DFT results

| compound | space group | system | functional | result |
|---|---|---|---|---|
| Ba2Zn2PAsO | Cm, no. 8 | - | HSE06 | computed maximum bandgap in the neighbourhood of the Fermi energy 1.583 eV; computed E_LUMO − E_HOMO 1.583 eV |
| intermetallic MgY3Cu8 | Cm, no. 8 | neutral Cu vacancy (site 1 of 4), supercell size: 36 atoms | HSE12s | N(E) within ~0.4 eV of EF 0.500 states/eV per atom |
| Na2Ba2UO2S4 | P-1, no. 2 | neutral Ba vacancy, supercell size: 44 atoms | LDA+U | computed maximum bandgap in the neighbourhood of the Fermi energy 1.511 eV; computed E_LUMO − E_HOMO 1.511 eV |
| Hg3STe2 | Imm2, no. 44 | - | OFR2 | computed energy gap 0.0 eV |